Calculated properties

amorphous InGaZnO4 quenched at 3 K/ps, In atom (neighbours O at 2.08, 2.12, 2.13, 2.15, 2.22 and 2.25 Å; nearest metal Ga at 2.93 Å; 6.33 Å from the defect) at an O vacancy holding one H (charge 0; as H on metal; the missing O was bonded to 1 In and 2 Ga; nearest metals Ga at 1.8 Å, Ga at 2.2 Å, In at 2.4 Å, In at 3.2 Å and In at 3.7 Å) by DFT (r2SCAN) (remark: a learned potential made the glass; it may ionize in a larger cell; this form is never the stable one in HSE06) => s contribution to the local spin moment in the PAW sphere 0.005 electrons, p-orbital spin population in the atom's PAW sphere 0.001 electrons, n_d↑ − n_d↓ in the atom's PAW sphere 0.000 electrons